First-principles data

galena (lead sulphide) in Fm-3m, Cr incorporated on the Pb sublattice by r2SCAN+rVV10 -> Bader charge on Cr for defect charge state q = +1 1.44 e, Bader charge on Cr for defect charge state q = 0 1.24 e